First-principles data

crystal; space group; method; magnetization M [μB per atom]
monoclinic Hf6 N1 P2; No. 12; r²SCAN; 0.0